Computed values

monoclinic SrAl$_{2}$O$_{4}$ by r²SCAN => elastic stiffness C44 53.2 GPa, elastic stiffness C55 60.4 GPa, elastic stiffness C66 42.2 GPa, elastic stiffness C15 7.9 GPa, elastic stiffness C25 -4.9 GPa, elastic stiffness C35 -0.3 GPa
Bi$_{2}$Se$_{2}$S [R3m] by r2SCAN+rVV10 and r2SCAN => elastic stiffness C11 87.7 GPa, elastic stiffness C12 26.5 GPa, elastic stiffness C13 19.3 GPa, elastic stiffness C33 35.2 GPa, elastic stiffness C44 18.0 GPa, elastic stiffness C14 -9.2 GPa
CuMnInTe$_{3}$ [Cm] by r2SCAN+rVV10 and PBEsol+U => elastic stiffness C11 79.2 GPa, elastic stiffness C12 29.2 GPa, elastic stiffness C13 36.2 GPa, elastic stiffness C22 75.1 GPa, elastic stiffness C23 38.4 GPa, elastic stiffness C33 71.2 GPa
NaCaBe$_{2}$(BO$_{3}$)$_{2}$F [Cc] by r²SCAN => elastic stiffness C11 207 GPa, elastic stiffness C12 38.5 GPa, elastic stiffness C13 28.8 GPa, elastic stiffness C22 215 GPa, elastic stiffness C23 29.5 GPa, elastic stiffness C33 130 GPa
Ca$_{2}$LaNbO$_{6}$ [R3] by r²SCAN => elastic stiffness C11 222 GPa, elastic stiffness C12 111 GPa, elastic stiffness C13 79.4 GPa, elastic stiffness C33 152 GPa, elastic stiffness C44 47.7 GPa, elastic stiffness C14 6.0 GPa
BaAg$_{2}$SiSe$_{2}$S$_{2}$ [C2] by r2SCAN+rVV10 and r2SCAN => elastic stiffness C46 -4.9 GPa
AsP5 [Cm] by r2SCAN+rVV10 and r2SCAN => elastic stiffness C11 42.1 GPa, elastic stiffness C12 8.2 GPa, elastic stiffness C13 3.1 GPa, elastic stiffness C22 182 GPa, elastic stiffness C23 34.1 GPa, elastic stiffness C33 54.9 GPa
Mg$_{2}$SiO$_{4}$ [Cmc2$_{1}$] by r²SCAN => elastic stiffness C11 486 GPa, elastic stiffness C12 32.8 GPa, elastic stiffness C13 83.6 GPa, elastic stiffness C22 360 GPa, elastic stiffness C23 129 GPa, elastic stiffness C33 387 GPa
Sr$_{5}$Zr$_{3}$F$_{22}$ [P2$_{1}$2$_{1}$2] by r²SCAN => elastic stiffness C11 152 GPa, elastic stiffness C12 55.7 GPa, elastic stiffness C13 60.7 GPa, elastic stiffness C22 117 GPa, elastic stiffness C23 61.8 GPa, elastic stiffness C33 94.0 GPa
alpha-SbO$_{2}$ by r²SCAN => elastic stiffness C44 56.5 GPa, elastic stiffness C55 63.4 GPa, elastic stiffness C66 105 GPa
ScGa$_{7}$N$_{8}$ [Cm] by r²SCAN => elastic stiffness C46 2.1 GPa
BaAg2SnS4 [I222] by r²SCAN => elastic stiffness C11 93.5 GPa, elastic stiffness C12 36.4 GPa, elastic stiffness C13 28.5 GPa, elastic stiffness C22 46.4 GPa, elastic stiffness C23 22.8 GPa, elastic stiffness C33 50.5 GPa
LaYS$_{2}$F$_{2}$ [P4mm] by r²SCAN => elastic stiffness C11 172 GPa, elastic stiffness C12 70.2 GPa, elastic stiffness C13 77.2 GPa, elastic stiffness C33 157 GPa, elastic stiffness C44 49.5 GPa, elastic stiffness C66 64.1 GPa
AgZn$_{3}$(CO$_{3}$)$_{4}$ [C2] by r2SCAN and HSE06 => elastic stiffness C44 33.9 GPa, elastic stiffness C55 56.0 GPa, elastic stiffness C66 49.9 GPa, elastic stiffness C15 -24.5 GPa, elastic stiffness C25 -21.9 GPa, elastic stiffness C35 -30.0 GPa
ZrGeTe$_{3}$Se [Cmc2$_{1}$] by r2SCAN+rVV10 and r2SCAN => elastic stiffness C11 95.6 GPa, elastic stiffness C12 12.0 GPa, elastic stiffness C13 15.5 GPa, elastic stiffness C22 23.7 GPa, elastic stiffness C23 21.2 GPa, elastic stiffness C33 65.3 GPa
ZnAlAsSe [R3m] by r²SCAN => elastic stiffness C11 128 GPa, elastic stiffness C12 44.7 GPa, elastic stiffness C13 36.9 GPa, elastic stiffness C33 138 GPa, elastic stiffness C44 32.8 GPa, elastic stiffness C14 -11.8 GPa